ordered Mg<sub>0.75</sub>Zn<sub>0.25</sub>S (space group P-6m2), Li<sub>Zn</sub>, 1 out of 4
functional: PBE
remark: doubtful: the moment doesn't fit the electron count, so bands are partly filled on this k-mesh
net spin magnetisation per cell: 0.593 μ_B
maximum atom-resolved spin moment: 0.042 μ_B